First-principles data

r²SCAN-D4//ωB97X-D3(BJ) predicts that gaseous WCl5(OEt) (name: pentachloro(ethoxo)tungsten) (remark: not checked against measurements) has a vertical ionisation energy (VIE) of 9.99 eV, a vertical electron affinity of 3.11 eV, an adiabatic electron affinity (EA_a) of 3.38 eV and a VDE (anion) of 3.47 eV.
CCSD(T)//ωB97X-D3(BJ) gives gaseous CrO2H2 (name: dihydridodioxochromium) (remark: not checked against measurements; spin-contaminated) a vertical ionisation energy (VIE) of 12.46 eV.